DFT results

With r²SCAN+U, we obtain for AuVF7 [Cm] a maximum on-site magnetic moment of 0.33 μB, a saturation magnetic polarisation J$_s$ of 0.00 T and an energy change from FM to the most stable non-FM ordering of -13.5 meV per magnetic atom.